Ag2In, (101) surface slab, ~8 Å thick ({610} of the parent cubic lattice), outermost In replaced by Au | r2SCAN | work function 4.39 eV
cubic Ti2WAl(110) surface (Fm-3m, No. 225), 8.9 Å thick | r2SCAN | work function 4.52 eV
NiAs-type PdTe(10-10) surface, 7.2 Å thick | PBEsol | surface energy 0.55 J/m2
ScRh3Si7 (R-3c), As substituting for Si (8-fold site), 1 in 28 | PET-OMat-S (machine-learned potential) | substitution energy 0.83 eV
purple plague (AuAl2) (Fm-3m, No. 225), (311) surface plane, 5.4 Å thick | PBEsol+D3 (remark: doubtful) | density of states within about 0.2 eV of the Fermi level 0.431 states/eV per atom
Ta2WMo2Si3 (C2/c), Hf substituting for Ta, 1 in 8 | LDA | density of states within about 0.4 eV of the Fermi level 0.515 states/eV per atom
orthorhombic Si4C3Ge(110) surface (Pmc21, No. 26), 8.6 Å thick | r2SCAN | ionization energy 5.45 eV
MgSc5Ir4 (P4/mmm), (101) surface, 12.3 Å film | LDA | density of states within about 0.2 eV of the Fermi level 0.603 states/eV per atom
Cr3Ir (Pm-3n), In substituting for Ir, 1 in 8 | r2SCAN | lattice constant a 4.630 Å | mean distance from the doped site to its 12 nearest neighbours 2.678 Å | change in volume per atom 1.627 %
tetragonal CuZrP2 (P4/nmm, No. 129), copper-site gold (Au_Cu), 1/8 substitution | HSE06 | density of states within about 0.4 eV of the Fermi level 0.236 states/eV per atom
Ba2AgZn7 (P-4m2), Cd substituting for Zn (site 3 of 5), 1 in 28 | PBEsol | density of states within about 0.4 eV of the Fermi level 0.619 states/eV per atom
orthorhombic PtSnS (Pca21, No. 29), neutral antisite tin on the platinum sublattice (Sn_Pt), 24-atom cell, μ_i = μ_i(pure element) | HSE06 (remark: doubtful: it includes the strain energy of another functional's geometry) | formation energy 2.87 eV
monoclinic Ni7Cu3(110) surface (C2/m, No. 12), 10.1 Å thick | PBEsol | surface energy 2.57 J/m2
CsCl-type RuSi (Pm-3m), In substituting for Ru, 1 in 16 | r2SCAN | lattice constant a 2.943 Å | mean distance from the doped site to its 8 nearest neighbours 2.671 Å | change in volume per atom 2.748 %
hexagonal La5AgPb3 (P63/mcm, No. 193), lanthanum-site calcium (Ca_La) (14-fold site), 1/20 substitution | PBEsol | density of states within about 0.4 eV of the Fermi level 0.974 states/eV per atom
cubic Mn3Pt (Pm-3m, No. 221), manganese-site arsenic (As_Mn), 1/24 substitution | r2SCAN | density of states within about 0.4 eV of the Fermi level 0.879 states/eV per atom | spin polarisation near the Fermi level 2.43 % | largest spin moment on one atom 3.513 μB
YFeCo3B (P6/mmm) | r2SCAN | lattice constant a 5.039 Å | lattice constant c 6.777 Å; vs experiment: a = 5.066, c = 6.859 Å (CeCo4B type, 298 K)
monoclinic Ca4Ag4Bi3Sb (Pm, No. 6) | r2SCAN | volume 26.2 Å³/atom
tetragonal Cs2TiClBr5(100) surface (I4mm, No. 107), 7.5 Å thick | PET-OMat-S+D3(BJ) (machine-learned potential) | surface energy 0.17 J/m2
tetragonal PtSe(101) surface (P42/m, No. 84), 9.6 Å thick | sX-LDA | electron affinity 5.29 eV
LuInI6 (C2), sheet, 2 layers | HSE06+D3 | cleavage energy 0.12 J/m2
Ca2IrB (R3m), C substituting for B, 1 in 13 | r2SCAN | density of states within about 0.4 eV of the Fermi level 0.568 states/eV per atom
tetragonal Nb2Rh9Zn (P4/mmm, No. 123), niobium-site titanium (Ti_Nb), x_Ti = 25% | v2-sregTM | density of states within about 0.4 eV of the Fermi level 0.837 states/eV per atom
orthorhombic MgTe(010) surface (Pmmn, No. 59), 14.0 Å thick | HSE06 | calculated band gap 3.22 eV; vs experiment: bulk MgTe (phase not stated): band gap 3.5 eV (approximate)
FeRh2In (Fm-3m) | PBEsol | net magnetic moment 1.06 μB/atom
triclinic MnTiVSe4 (P1, No. 1), titanium-site ruthenium (Ru_Ti), 1/4 substitution | r²SCAN+rVV10 | calculated widest gap near the Fermi level 0.520 eV | calculated gap between filled and empty levels 0.520 eV
Sn2Ge6Se3Te5 (Pm) | HSE06 (remark: doubtful: it includes the strain energy of another functional's geometry) | formation energy -0.14 eV/atom
Ti6C5 (C2/m), (110) surface, 13.1 Å film | HSE06 | work function 2.58 eV
orthorhombic Au3Cu2In (Cmmm, No. 65) | MACE-MPA-0 (machine-learned potential) | lowest optical phonon at the zone centre (negative if imaginary) 25.20 cm⁻¹
gamma′-Ni3Al (Pm-3m, No. 221), nickel-site niobium (Nb_Ni), 1/24 substitution | PBEsol | density of states within about 0.4 eV of the Fermi level 0.872 states/eV per atom | net spin moment of the cell 0.000 μB | largest spin moment on one atom 0.000 μB
rhombohedral Ca6Cu14MgZn2Ag (R3m, No. 160) | r2SCAN | formation energy -0.11 eV/atom
rhombohedral HfTiNi2(11-20) surface (R-3m, No. 166), 8.3 Å thick | HSEsol | density of states within about 0.2 eV of the Fermi level 0.468 states/eV per atom